First-principles data

## tetragonal La2RhNiB2N2 in #115, neutral nitrogen vacancy, relative to the pure elements, supercell of 32 atoms
MACE-MPA-0 (machine-learned potential) results
formation energy: 3.16 eV

## monoclinic Cu2GaBSe3S in #6
PET-MAD-S 1.6 (machine-learned potential) results
transverse sound velocity vt of the polycrystalline aggregate: 2.595 km s⁻¹
θD from the mean sound velocity: 325.5 K

## monoclinic Co2Pt5Ni5 in #12, gallium on the platinum site (next to 8 Ni and 4 Pt), 1 in every 15 substituted
PBEsol results
ΔE_sub: -1.30 eV

## rhombohedral Ga7P6As in #146, tin on the gallium site (site 3 of 3), 1 in every 14 substituted
r2SCAN results
ΔE_sub: 2.17 eV